{"formula": "RbAg₂HS₂", "sg": "I4mm", "xc": "r2SCAN", "calculated band gap [eV]": 1.34}
{"formula": "ZrGeSb", "sg": "P4/nmm", "xc": "r2SCAN+rVV10", "calculated band gap [eV]": 0.00}